Computed values

[r2SCAN on HSE06 geometries] quartz (SiO2) in P3_221, complex of an Al-on-Si substitution and a B-on-Si substitution, charge -1, spin 1/2, about C1 symmetry, nucleus: O with 1 B at 1.53 Å and 1 Al at 1.84 Å, with the most spin (remark: HSE06, which gave the structure, may spread the hole too far): nuclear quadrupole coupling constant of ¹⁷O = -12.4 MHz, local spin population from Voronoi analysis = 0.783 electrons
[PBEsol at r2SCAN's lattice] Si, Mg at a substitutional site, charge -1, C3v but nearly Td symmetry: mean bond length d_Mg–Si from the defect Mg to its 3 nearest Si atoms (64-atom host supercell, 1×1×1 k-mesh) = 2.500 angstrom
[r2SCAN+rVV10] proton bonded to O at the 180° domain wall on (100) in polar orthorhombic (Pca2₁) HfO2, with the tetragonal pattern kept and the polar layers in register, charge +1, defect at (0.25, 0.75, 0.25) of the non-polar parent's cell, 3-fold O site, one defect per 51 Å² of wall (remark: not checked against measurements; uncorrected for its images' field, which can attract the wall): defect energy offset between the two domains, magnitude = 0.005 eV
[transition-state theory on optB88-vdW//r2SCAN+rVV10] pristine W(110), WCl5 adsorbed on a full inhibitor layer of acetic acid (bound by AcOH → C2H3O2* + ½ H2; 7.4 per nm²), 1.48 nm² cell (remark: not checked against measurements; the adsorbed precursor is ionized, so this holds only at about one per cell; with estimated vibrations): Arrhenius activation energy for molecular desorption (400 °C) = 1.17 eV, log10[k_des,mol (s⁻¹)] at 250 °C = 5.7, log10[k_des,mol (s⁻¹)] at 400 °C = 8.2, log10[k_des,mol (s⁻¹)] at 550 °C = 9.8